Calculated properties

Crystal & Case & Functional & Remark & Result \\
\hline
β-phase Ga$_2$O$_3$ (C2/m) doped on O sites to Se/(Se + O) = 1.11 at.% (6.3×10²⁰ Se atoms/cm³) & periodic array of neutral dopants, site beside 3 Ga (1 of them tetrahedral), at the undoped r2SCAN lattice, site symmetry m & r2SCAN & not checked against measurements & average first-shell distance around selenium 2.325 Å; length of the shortest bond to selenium 2.274 Å; largest distance from Se to a nearest neighbor 2.350 Å; shift of Se away from its nominal lattice site 0.48 Å; mean nearest-neighbour distance at the substitution site in the pristine host 1.909 Å \\
2H-WS2 (P63/mmc) with Se on 1% of the S sites (3.7×10²⁰ cm⁻³) & bulk layered crystal, periodic array of neutral dopants, at the undoped r2SCAN+rVV10 lattice, site symmetry 3m & r2SCAN+rVV10 & not checked against measurements & average first-shell distance around selenium 2.527 Å; shift of Se away from its nominal lattice site 0.16 Å; mean nearest-neighbour distance at the substitution site in the pristine host 2.409 Å \\
R3m-phase InGaZnO$_4$ doped on the Ga site at Se/(Se + Ga) = 11.1 at.% (1.4×10²¹ Se atoms/cm³) & separate Ga and Zn layers, neutral dopants (periodic supercell), pristine r2SCAN lattice, site symmetry C$_s$ & r2SCAN & not checked against measurements; the cell's shape limits the site symmetry; another form is close in energy, and other methods may prefer it & average first-shell distance around selenium 2.090 Å; length of the shortest bond to selenium 1.951 Å; largest distance from Se to a nearest neighbor 2.457 Å; shift of Se away from its nominal lattice site 0.42 Å; mean nearest-neighbour distance at the substitution site in the pristine host 1.932 Å \\